Computed values

Task: estimate the DFT-r2SCAN result for Sr4Ta3VO12 in I41/a.
Answer: formation enthalpy -3.20 eV atom⁻¹

Task: estimate the DFT-r2SCAN result for GaPSe4 in I-4.
Answer: modulus of rigidity 15 GPa and Young's modulus 37 GPa

Q: What does DFT-r2SCAN give for Li2ZnGa in F-43m?
A: The modulus of rigidity is 41 GPa and the Young's modulus is 97 GPa.

Q: What does linear response in r2SCAN give for Mg2AgB2 in R-3m (spin-orbit: if heavy)?
A: The λ is 0.48.

Q: What does Meep, on r2SCAN with the gap of HSE06 give for Sn2OIF in Ama2?
A: The polarization extinction ratio (PER) of the wire grid at 248 nm is 43.8 dB and the pass-axis transmittance of the wire grid at 248 nm is 42 %.

Task: estimate the DFT-HSE06 result for Ba3Al3N5 in P213.
Answer: calculated VBM–CBM gap 1.95 eV

Task: estimate the DFT-r2SCAN result for Gd2Be3W2O12 in I41/acd (remark: without LO-TO splitting).
Answer: highest-frequency Γ mode without LO–TO splitting 904 cm-1

Task: estimate the r2SCAN+rVV10 result for Ti6W3Hg in R3m (remark: the magnetic order is undecided).
Answer: site magnetic moment (max.) 0.55 Bohr magnetons, magnetisation μ_0M 0.00 T, magnitude of the spin polarization at the Fermi level 0.00 % and magnetic energy difference ΔE = E_other − E_FM (lowest-energy other order) -3 meV per magnetic atom